DFT results

PET-OMAD-S (machine-learned potential) predicts that the barium zirconium tin oxide Ba2ZrSnO6 in Fm-3m, No. 225 has a longitudinal speed of sound in a polycrystal of 6.345 km/s, a transverse speed of sound in a polycrystal of 3.650 km/s and an elastic Debye temperature of 497.1 K.

optB88-vdW predicts that WSTe in R3m, No. 160 (-0.5% biaxial strain in the (0001) plane) has an energy relative to the unstrained cell of 0.739 meV/atom and a mean in-plane stress, positive in tension of -1.031 GPa.

PET-OMat-S (machine-learned potential) predicts that ZrTiFeAl3 in R3m has a volume of 16.0 Å³/atom.

LDA predicts that SrH2SeS in P3m1, No. 156 has an energy of mixing from SrH2S2 and SrH2Se2 in the P-3m1 structure of 0.940 meV/atom.